First-principles data

hexafluorobutadiene adsorbed on a free monolayer of h-BN, coverage 0.74 per nm², intact / rev-vdW-DF2//r2SCAN+rVV10 (remark: not checked against measurements) / binding energy to the surface (negative if bound) -0.38 eV
Mo(CH2CHCH2)Cp(CO)2 adsorbed on Mo(110) precovered with 2.9 CH2CHCH2 per nm², periodic surface cell of 1.75 square nanometres / RPBE//rev-vdW-DF2 (remark: the same calculation in rev-vdW-DF2 missed its lab check on clean surfaces; the layer rearranges into a higher form than its reference, and a lower one may exist; an adsorbed state may be short-lived; the search may have missed a lower arrangement of the layer) / ΔE_ads (negative for stable adsorption) 0.99 eV
CF3COOH adsorbed on hydroxylated anatase TiO2(001), with 4.7 terminal OH per nm², coverage 0.78 per nm², intact / ωB97M-V//r2SCAN+rVV10 (remark: not checked against measurements; the real surface's reconstruction is left out) / binding energy to the surface (negative if bound) -0.86 eV
Zr(NEtMe)4 adsorbed on a free sheet of graphene, 0.77 intact molecules per nm² / RPBE-D3//r2SCAN+rVV10 (remark: not checked against measurements) / binding energy to the surface (negative if bound) -0.79 eV
AsH3 on the siloxane-terminated α-quartz SiO2(0001) surface, 0.70 intact molecules per nm² / r2SCAN+rVV10 (remark: not checked against measurements) / binding energy to the surface (negative if bound) -0.17 eV
Al(CH3CH(CH2)CH3)2(EtCp) adsorbed on Al/Ir-terminated IrAl(110) / optB88-vdW//rev-vdW-DF2 (remark: the same calculation in rev-vdW-DF2 missed its lab check) / ΔE_ads (negative for stable adsorption) -3.11 eV / E_form (ref. Al(s), CH4(g), H2(g)) 8.71 eV
Co(CO)3(NO) adsorbed on the Si-terminated CoSi2(111) surface precovered with 16.1 Si atoms/nm², periodic surface cell of 1.12 square nanometres / RPBE//rev-vdW-DF2 (remark: the same calculation in rev-vdW-DF2 missed its lab check on clean surfaces) / ΔE_ads (negative for stable adsorption) 0.58 eV
NMe3 adsorbed on bare θ-TaN(0001), ending in Ta, 1.12 intact molecules per nm² / rev-vdW-DF2 (remark: the same calculation in r2SCAN+rVV10 missed its lab check; the surface is metastable, as it has a lower form) / binding energy to the surface (negative if bound) -1.16 eV
adsorbed CO2 on Ni(111) / RPBE//rev-vdW-DF2 (remark: the same calculation in rev-vdW-DF2 missed its lab check) / ΔE_ads (negative for stable adsorption) 0.08 eV / formation energy referenced to gas-phase H2O, CH4 and H2 2.10 eV
N2H4 adsorbed on the Ru(0001) surface precovered with 5.9 × 10^14 O atoms/cm², periodic surface cell of 1.02 square nanometres / optB88-vdW//rev-vdW-DF2 (remark: the same calculation in rev-vdW-DF2 missed its lab check on clean surfaces) / ΔE_ads (negative for stable adsorption) -1.75 eV / shift in adsorption energy vs. the clean surface (positive if weaker) -0.07 eV
adsorbed HF on a fluorinated monoclinic ZrO2 (-111) surface carrying 18.0 F atoms per nm², 0.75 intact molecules per nm² / RPA@PBEsol//r2SCAN+rVV10 (remark: not checked against measurements; the surface is metastable, as it has a lower form) / binding energy to the surface (negative if bound) -0.57 eV
AlMe3 adsorbed on bare rutile SnO2(110), 0.78 intact molecules per nm² / r2SCAN+rVV10 (remark: not checked against measurements; the gap nearly closes, so it's sensitive to the cell and method; depends on the slab's thickness; counts from the monomer, though the vapour can be largely dimers; at best metastable, as a reacted form is lower in r2SCAN+rVV10) / binding energy to the surface (negative if bound) -1.86 eV